{"compound": "polar orthorhombic (Pca21) Hf0.5Zr0.5O2 with Ce on 12.5% of the cation sites", "system": "polar-phase (001) in-plane lattice, ε∥ = 0%, this phase in its lowest-energy epitaxial orientation, single quasirandom Hf14Zr14Ce4O64 supercell", "method": "r2SCAN+rVV10", "effective coordination number of Ce": 6.8, "mean bond length of Ce [Å]": 2.270, "effective coordination number of Hf": 6.8, "mean bond length of Hf [Å]": 2.137, "effective coordination number of Zr": 6.7, "mean bond length of Zr [Å]": 2.149}